First-principles data

reaction Ru(cymene)(chd)* → Ru(cyclo[CH2CHCHCHCHCH])(cymene)* + H* on Ru(10-11), chd: 1,3-cyclohexadiene, cymene: p-cymene by RPBE//rev-vdW-DF2 (remark: this method puts whole depositions too far uphill) -> ΔEr (each adsorbed species calculated separately) -2.15 eV
decomposition of Al(CH₃)* to Al* + CH₃* over Mo(110) by RPBE//rev-vdW-DF2 (remark: this method puts whole depositions too far uphill) -> ΔEr (each adsorbed species calculated separately) 0.33 eV